Simulation summary

PBEsol gives the (11-20) surface plane of intermetallic CoCu [P-6m2] (d_slab = 6.1 Å) a magnetic moment of 0.8 μ_B/atom.
PBE gives the (010) surface plane of titanium niobium oxide (TiNbO4) [Pnc2] (d_slab = 9.3 Å) a magnetic moment of 0.0 μ_B/atom.